Q: What does r²SCAN+rVV10 give for the band of the skeletal bend at CH bonded to two C and Hf (the lower in wavenumber of 2 such; 4 modes per cell) at the reacting site after the step O-H* + HfCp2Me2 → O-Hf(C5H5)2Me* + CH4 on α-cristobalite SiO2(101) with 4.9 single silanols per nm² (1.6 nm² cell) (remark: not checked against measurements; the product may have lower forms)?
A: The per-cell infrared absorption intensity for light polarized normal to the surface is 0.8 km/mol.

Task: estimate the DFT-PBEsol result for the band of the Mo-O stretch of O bonded to Mo and Si (one mode per cell) at the reacting site after the step MoO2Cl2 → MoO2Cl* + Cl* on unpassivated Si(100) reconstructed into asymmetric dimers with p(2×2) periodicity (in-plane cell area of 1.2 nm²) (remark: not checked against measurements; the product may have lower forms).
Answer: per-cell infrared absorption intensity for light polarized normal to the surface 0.4 km/mol